## KCl2 [C2/m]
HSE06 hybrid DFT results
E$_{f}$: -1.4 eV per atom

## ordered Mg$_{0.2}$Zn$_{0.8}$O [Immm]
BLYP results
remark: doubtful: it includes the strain energy of another functional's geometry
E$_{f}$: -1.6 eV per atom

## Pd$_{8}$ZnIn$_{2}$ [C2/m]
TM results
remark: doubtful: it includes the strain energy of another functional's geometry
E$_{f}$: -0.4 eV per atom

## hafnium lead carbide MAX phase
r²SCAN+rVV10+SOC results
remark: doubtful: it includes the strain energy of another functional's geometry
E$_{f}$: -0.8 eV per atom

## Hf2Ni2AlAs [I-42d]
PET-OMat-S (machine-learned potential) results
E$_{f}$: -0.7 eV per atom

## Ta3Mo5 [Im-3m]
PET-OMat-S (machine-learned potential) results
E$_{f}$: -0.1 eV per atom

## FeTa$_{2}$S$_{6}$ [C2/m], 2D form, layer number N = 1
rVV10 results
E$_{f}$: -0.8 eV per atom

## KGdTe$_{2}$ [R-3m]
HSE06 hybrid DFT results
remark: doubtful: it includes the strain energy of another functional's geometry
E$_{f}$: -1.6 eV per atom